Simulation summary

We ran r2SCAN+rVV10 on a gain peak (mostly the O-H stretch of weakly hydrogen-bonded OH bonded to Si) in the infrared difference spectrum (after less before, reacting groups only, field normal to the surface, 20 cm-1 line width) of the step Si-O-H* + HfCl4 → Si-O-HfCl3* + HCl (earlier: SiCl4 binds at O-H and loses Cl as HCl, then H2O replaces the grafted group's Cl with OH, releasing HCl (three times)) on (101)-oriented alpha-cristobalite SiO2 with 4.9 Q3 Si-OH surface sites per nm² (1.6 nm² cell) (remark: such values missed their lab check in r2SCAN+rVV10; the product may have lower forms) and found that its harmonic wavenumber is 3603 cm-1.
When a free-standing (010) slab of polar orthorhombic (Pca21) HfO2 with 6 cation layers (polar axis c, with 2 HCl taken up on each face per 26 Å² cell) is calculated with r2SCAN on r2SCAN+rVV10 geometries (remark: not checked against measurements; the bare film is only metastable), the binding energy per adsorbed HCl relative to the pristine film (negative for favorable binding) is -1.885 eV.